Computed values

rock-salt cesium chloride was studied in r2SCAN+rVV10 and r2SCAN, where its wavenumber ν̃ of the most intense IR line equals 110 cm-1, its infrared intensity IIR of the strongest IR-active phonon equals 160 km/mol, its sum of IR intensities equals 160 km/mol and its highest polar LO phonon frequency equals 161 cm-1. As measured, CsCl (CsCl type, Pm-3m) has a zone-centre LO phonon of 165 cm⁻¹ (infrared reflectivity oscillator fit).
Within r2SCAN+U and HSE06, MnHfTiO6 [P42nm, tetragonal] (remark: signs depend on the cell's orientation) is found to have a piezoelectric matrix element e15 (stress-charge form) of -0.10 C/m2, a piezoelectric matrix element e31 (stress-charge form) of -0.06 C/m2 and a piezoelectric matrix element e33 (stress-charge form) of -0.22 C/m2.
iron oxychloride [Pmmn, orthorhombic] was studied in r2SCAN+U+rVV10, where its shortest Fe–O distance equals 1.96 angstrom and its shortest Fe–Cl distance equals 2.38 angstrom.
CuTaO3 [C2/m, monoclinic] was studied in r2SCAN meta-GGA, where its root mean square displacement (RMSD) of Cu along the crystallographic a axis at 298 K equals 0.118 angstrom, its square root of the b-axis mean-square displacement of Cu at 298 K equals 0.130 angstrom, its rms thermal displacement of Cu atoms parallel to c at 298 K equals 0.089 angstrom, its root mean square displacement (RMSD) of Ta along the crystallographic a axis at 298 K equals 0.081 angstrom, its square root of the b-axis mean-square displacement of Ta at 298 K equals 0.079 angstrom and its rms thermal displacement of Ta atoms parallel to c at 298 K equals 0.087 angstrom.
Ca2WO5 [C2, monoclinic] was studied in r2SCAN meta-GGA, where its dominant Raman mode frequency equals 835 cm-1, its percentage contribution of the strongest mode to the total integrated Raman intensity equals 36, its absolute Raman efficiency of the dominant peak equals 200 ×10⁻⁹ per cm per sr, its Raman efficiency summed over all modes equals 550 ×10⁻⁹ per cm per sr and its average electronic contribution to the dielectric constant equals 3.42.
α-tin monoxide [P4/nmm, tetragonal] was studied in r2SCAN+SOC (remark: The undoped crystal's own electrons and holes change the coefficient by 10 μV/K or more up to 10²⁰ per cm³ at 300 K, up to 10²⁰ at 600 K and up to 10²⁰ at 900 K, and the second set's often at heavier doping and lower temperature too. Those values, of which some even have their sign reversed, hang on the gap, and on giving electrons and holes the same relaxation time. r2SCAN usually makes a gap too narrow. HSE06 gives these bands a gap of 0.27 eV), where its intrinsic a-axis conductivity per unit relaxation time (σa/τ) at T = 300 K equals 1.2 ×10¹⁸ per Ω m s, its intrinsic a-axis conductivity per unit relaxation time (σa/τ) at T = 600 K equals 4.4 ×10¹⁸ per Ω m s, its intrinsic a-axis conductivity per unit relaxation time (σa/τ) at T = 900 K equals 8.4 ×10¹⁸ per Ω m s, its intrinsic electrical conductivity in the c direction divided by the relaxation time at 300 K equals 0.96 ×10¹⁸ per Ω m s, its intrinsic electrical conductivity in the c direction divided by the relaxation time at 600 K equals 3.3 ×10¹⁸ per Ω m s and its intrinsic electrical conductivity in the c direction divided by the relaxation time at 900 K equals 6.3 ×10¹⁸ per Ω m s.
CdRhF6 [R-3, rhombohedral] was studied in r2SCAN meta-GGA, where its pressure coefficient dω/dp of the highest optical phonon equals 2.5 cm-1/GPa, its −∂ln ν/∂ln V for the topmost phonon mode equals 0.11, its minimum of −∂ln ωi/∂ln V over modes with ωi ≥ 50 cm-1 equals -0.5 and its bulk modulus of elasticity equals 26 GPa.
wurtz-stannite Li2CdGeO4 (at T = 300 K) was studied in r2SCAN meta-GGA, where its κL equals 7.0 W/(m·K), its isotopically pure κph equals 7.2 W/(m·K), its lattice thermal conductivity including grain-boundary scattering (100 nm grains) equals 4.2 W/(m·K), its thermal diffusivity α (lattice only) equals 2.7 mm²/s, its CV per unit volume equals 2.64 MJ/(m³ K) and its specific-heat-weighted anharmonic phonon linewidth in percent of frequency equals 1.7.